| compound | symmetry | case | method | remark | result |
|---|---|---|---|---|---|
| diamond (C) | - | Co_C, N↑ − N↓ equivalent to 1 μB at q = 0 and 2 μB at q = -1 | DD-r2SCAN | such values missed their lab check | vertical emission energy for radiative capture of an electron by the defect in charge state 0 1.97 eV; vertical photoionization energy for electron emission from charge state -1 2.44 eV; vertical luminescence energy for valence-band hole capture, initial defect charge -1 3.15 eV; vertical absorption energy for exciting a valence band electron to the defect at charge 0 3.62 eV |
| beta-Si3N4 | P63/m | Si on N's site next to interstitial H, on the N site with 3 Si neighbours at a mean 1.73 Å, net spin 0 μB at charge +2 and 1 μB at charge +1, in a metastable form at charge +1 | HISS | one charge is never the lowest (negative U); the pair isn't bound at some charges; such values missed their lab check | vertical emission energy for radiative capture of an electron by the defect in charge state +2 1.94 eV; vertical photoionization energy for electron emission from charge state +1 4.71 eV; vertical luminescence energy for valence-band hole capture, initial defect charge +1 1.91 eV; vertical absorption energy for exciting a valence band electron to the defect at charge +2 4.68 eV |
| ordered Hf0.5Zr0.5O2 | Pc | Ta_Hf, N↑ − N↓ equivalent to 1 μB at q = -2 and 0 μB at q = -3 | HSE | one charge is never the lowest (negative U); the host also self-traps holes; such energies were too low in their lab check | vertical luminescence energy for valence-band hole capture, initial defect charge -3 3.94 eV |
| InGaZnO4 | P2/m | Al_Ga–F_i, no cation disorder, net spin moment per supercell 1 μB in charge state 0 and 0 μB in charge state -1 | HISS | such values missed their lab check | vertical emission energy for radiative capture of an electron by the defect in charge state 0 0.95 eV; vertical photoionization energy for electron emission from charge state -1 3.88 eV; vertical luminescence energy for valence-band hole capture, initial defect charge -1 0.17 eV; vertical absorption energy for exciting a valence band electron to the defect at charge 0 3.10 eV |
| wurtzite AlN | P63mc | As on N's site, net spin 1 μB at charge +1 and 0 μB at charge 0 | r²SCAN | such energies were too low in their lab check | vertical emission energy for radiative capture of an electron by the defect in charge state +1 3.37 eV; vertical photoionization energy for electron emission from charge state 0 4.77 eV; vertical luminescence energy for valence-band hole capture, initial defect charge 0 0.13 eV; vertical absorption energy for exciting a valence band electron to the defect at charge +1 1.54 eV |
| diamond cubic Si | Fd-3m | Al on Si's site next to Ga on Si's site, net spin 0 μB at charge 0 and 1 μB at charge -1 | DD-r2SCAN | such values missed their lab check | vertical emission energy for radiative capture of an electron by the defect in charge state 0 0.49 eV; vertical photoionization energy for electron emission from charge state -1 0.91 eV; vertical luminescence energy for valence-band hole capture, initial defect charge -1 0.24 eV; vertical absorption energy for exciting a valence band electron to the defect at charge 0 0.66 eV |
| 4H-SiC | P63mc | N_C–O_C, both defect sites at hexagonal (h) C positions, net magnetization 0 μB in charge state +3 and 1 μB in charge state +2 | HSE | the pair isn't bound at some charges; such energies were too low in their lab check | vertical emission energy for radiative capture of an electron by the defect in charge state +3 1.02 eV; vertical photoionization energy for electron emission from charge state +2 2.63 eV; vertical luminescence energy for valence-band hole capture, initial defect charge +2 0.51 eV; vertical absorption energy for exciting a valence band electron to the defect at charge +3 2.12 eV |
| monoclinic HfO2 | P21/c | C_O–V_O, O sites: CN = 4 to Hf, d_avg = 2.20 Å, and CN = 4 to Hf, d_avg = 2.20 Å, M = 1 μB (q = -1), 0 μB (q = -2), metastable at q = -1 | HISS | such values missed their lab check | vertical emission energy for radiative capture of an electron by the defect in charge state -1 0.58 eV; vertical photoionization energy for electron emission from charge state -2 2.49 eV |